| Compound | Symmetry | Method | Result |
|---|---|---|---|
| Ca₂Sr₁₃ | P-1, No. 2 | r²SCAN | mean Bader atomic volume of strontium 51.3 Å3; mean Bader atomic volume of calcium 76.9 Å3 |
| YCuBC | P4/nmm | r²SCAN | mean Bader atomic volume of yttrium 13.3 Å3; mean Bader atomic volume of copper 12.8 Å3; mean Bader atomic volume of boron 7.7 Å3; mean Bader atomic volume of carbon 16.6 Å3 |
| CuF₆LiSr | P312, No. 149 | r²SCAN | mean Bader atomic volume of lithium 2.9 Å3; mean Bader atomic volume of strontium 17.5 Å3; mean Bader atomic volume of copper 7.0 Å3; mean Bader atomic volume of fluorine 15.0 Å3 |
| Ac2MgMnO6 | Fm-3m | r²SCAN+U | mean Bader atomic volume of magnesium 4.2 Å3; mean Bader atomic volume of manganese 6.4 Å3; mean Bader atomic volume of actinium 19.6 Å3; mean Bader atomic volume of oxygen 11.9 Å3 |
| AgGa₂Mg₂ | C2/m, No. 12 | r²SCAN | mean Bader atomic volume of magnesium 7.1 Å3; mean Bader atomic volume of silver 25.6 Å3; mean Bader atomic volume of gallium 27.2 Å3 |
| Ba₂In₆Ir | P-3m1, No. 164 | r²SCAN | mean Bader atomic volume of barium 27.9 Å3; mean Bader atomic volume of iridium 27.9 Å3; mean Bader atomic volume of indium 28.3 Å3 |
| CrSe₅V | P2₁/m, No. 11 | r²SCAN+rVV10 | mean Bader atomic volume of chromium 10.3 Å3; mean Bader atomic volume of vanadium 9.5 Å3; mean Bader atomic volume of selenium 25.1 Å3 |
| Co₂Sc₃Si₇ | Cmmm, No. 65 | r²SCAN | mean Bader atomic volume of scandium 10.7 Å3; mean Bader atomic volume of cobalt 15.4 Å3; mean Bader atomic volume of silicon 16.4 Å3 |
| Ga₄SnZn₂ | C2/m, No. 12 | r²SCAN | mean Bader atomic volume of zinc 15.6 Å3; mean Bader atomic volume of gallium 18.4 Å3; mean Bader atomic volume of tin 24.2 Å3 |
| Ca2Pd6As2P3 | I4/mmm | r²SCAN | mean Bader atomic volume of calcium 13.2 Å3; mean Bader atomic volume of palladium 17.6 Å3; mean Bader atomic volume of arsenic 19.9 Å3; mean Bader atomic volume of phosphorus 16.9 Å3 |
| AlCa₃Zn₈ | R3m, No. 160 | r²SCAN | mean Bader atomic volume of calcium 13.9 Å3; mean Bader atomic volume of zinc 19.7 Å3; mean Bader atomic volume of aluminum 21.6 Å3 |
| AgMg₆Sc | P4/mmm, No. 123 | r²SCAN | mean Bader atomic volume of scandium 18.8 Å3; mean Bader atomic volume of magnesium 17.0 Å3; mean Bader atomic volume of silver 49.0 Å3 |
| Ag₂MnS₄Sb | Pmn2₁, No. 31 | r²SCAN | mean Bader atomic volume of silver 22.2 Å3; mean Bader atomic volume of manganese 13.7 Å3; mean Bader atomic volume of antimony 23.4 Å3; mean Bader atomic volume of sulfur 27.2 Å3 |
| BaGaBi2 | P4/mmm | r²SCAN+rVV10 | mean Bader atomic volume of barium 26.2 Å3; mean Bader atomic volume of gallium 26.3 Å3; mean Bader atomic volume of bismuth 36.1 Å3 |
| Ca₂Cu₄LaSi₄ | Immm, No. 71 | r²SCAN | mean Bader atomic volume of calcium 13.6 Å3; mean Bader atomic volume of lanthanum 21.8 Å3; mean Bader atomic volume of copper 17.4 Å3; mean Bader atomic volume of silicon 21.4 Å3 |
| BiGaO₄ | Cmmm, No. 65 | r²SCAN | mean Bader atomic volume of bismuth 12.3 Å3; mean Bader atomic volume of gallium 7.3 Å3; mean Bader atomic volume of oxygen 12.7 Å3 |